{"compound": "tetragonal CrCo₅Ga₄(110) slab", "space_group": "P4/mmm, #123", "system": "t_film = 8.0 Å", "method": "r²SCAN", "remark": "doubtful", "E_surf [J m⁻²]": 1.86}
{"compound": "tetragonal In₂SbSe(110) slab", "space_group": "P4/mmm, #123", "system": "t_film = 8.9 Å", "method": "PBEsol", "E_surf [J m⁻²]": 0.34}
{"compound": "tetragonal VIr₂Zn(110) slab", "space_group": "P4/mmm, #123", "system": "t_film = 3.9 Å", "method": "PBEsol", "E_surf [J m⁻²]": 2.76}
{"compound": "orthorhombic NiBi(100) slab", "space_group": "Cmcm, #63", "system": "t_film = 5.5 Å", "method": "r²SCAN", "E_surf [J m⁻²]": 0.78}
{"compound": "hexagonal Mg₃Zr₄(0001) slab", "space_group": "P6₃/m, #176", "system": "t_film = 9.9 Å", "method": "EAM (force field)", "E_surf [J m⁻²]": 1.22}
{"compound": "monoclinic Fe₅Pt₅Pd₂(100) slab", "space_group": "C2/m, #12", "system": "t_film = 18.1 Å", "method": "PBEsol", "E_surf [J m⁻²]": 2.38}
{"compound": "rhombohedral BaZn₂Al(11-20) slab", "space_group": "R-3m, #166", "system": "t_film = 8.8 Å", "method": "r²SCAN", "E_surf [J m⁻²]": 0.69}
{"compound": "tetragonal Ta₂W₂VC₅(110) slab", "space_group": "I4/mmm, #139", "system": "t_film = 8.7 Å", "method": "HSE06", "remark": "doubtful: it includes the strain energy of another functional's geometry", "E_surf [J m⁻²]": 1.35}
{"compound": "tetragonal ScNiCu(110) slab", "space_group": "I4mm, #107", "system": "t_film = 4.5 Å", "method": "PET-OMat-S (machine-learned potential)", "E_surf [J m⁻²]": 1.15}
{"compound": "monoclinic Hf₂NiGe₂(010) slab", "space_group": "C2/m, #12", "system": "t_film = 5.9 Å", "method": "r²SCAN", "E_surf [J m⁻²]": 2.20}
{"compound": "tetragonal MgNiP(100) slab", "space_group": "P4/nmm, #129", "system": "t_film = 11.3 Å", "method": "LDA", "remark": "doubtful: it includes the strain energy of another functional's geometry", "E_surf [J m⁻²]": 1.31}
{"compound": "monoclinic CdSnO₂(001) slab", "space_group": "P2₁/m, #11", "system": "t_film = 15.3 Å", "method": "PET-OMAD-S (machine-learned potential)", "E_surf [J m⁻²]": 0.60}
{"compound": "Al4PAsSb2", "space_group": "P3m1", "system": "(11-20) surface, 8.3 Å film", "method": "r²SCAN+SOC", "remark": "doubtful: it includes the strain energy of another functional's geometry", "E_surf [J m⁻²]": 0.57}
{"compound": "orthorhombic CrCo₂(010) slab", "space_group": "Cmcm, #63", "system": "t_film = 12.8 Å", "method": "MACE-MPA-0 (machine-learned potential)", "E_surf [J m⁻²]": 2.69}
{"compound": "rhombohedral SrMgAuAg(11-20) slab", "space_group": "R3m, #160", "system": "t_film = 11.7 Å", "method": "PET-OMAD-S (machine-learned potential)", "E_surf [J m⁻²]": 0.74}
{"compound": "hexagonal Mo₂CSi(11-20) slab", "space_group": "P-6m2, #187", "system": "t_film = 7.4 Å", "method": "PET-MAD-S 1.6 (machine-learned potential)", "E_surf [J m⁻²]": 2.78}
{"compound": "η-AuSn₄(001) slab", "space_group": "Ccce, #68", "system": "t_film = 9.8 Å", "method": "r²SCAN", "E_surf [J m⁻²]": 0.44}
{"compound": "tetragonal Pb₄SSe₂Te(110) slab", "space_group": "P4/mmm, #123", "system": "t_film = 12.3 Å", "method": "HSE06", "E_surf [J m⁻²]": 0.05}
{"compound": "Y5Bi4Se", "space_group": "I4/m", "system": "(110) surface, 13.7 Å film", "method": "HSE06", "remark": "doubtful: it includes the strain energy of another functional's geometry", "E_surf [J m⁻²]": 0.81}
{"compound": "tetragonal WMoCr(100) slab", "space_group": "P4/nmm, #129", "system": "t_film = 4.6 Å", "method": "MACE-MPA-0 (machine-learned potential)", "E_surf [J m⁻²]": 3.25}
{"compound": "monoclinic MnCu₂Zn₆(001) slab", "space_group": "C2/m, #12", "system": "t_film = 11.3 Å", "method": "r²SCAN+rVV10", "remark": "not the ground state; doubtful: it includes the strain energy of another functional's geometry", "E_surf [J m⁻²]": 1.53}
{"compound": "monoclinic Pd₅Te(110) slab", "space_group": "C2/m, #12", "system": "t_film = 9.2 Å", "method": "r²SCAN", "E_surf [J m⁻²]": 1.09}
{"compound": "monoclinic Pb₅STe₄(010) slab", "space_group": "C2/m, #12", "system": "t_film = 9.0 Å", "method": "HSE06", "E_surf [J m⁻²]": 0.22}
{"compound": "ScZn2", "space_group": "P6/mmm", "system": "(11-20) surface, 10.7 Å film", "method": "PBEsol", "E_surf [J m⁻²]": 1.67}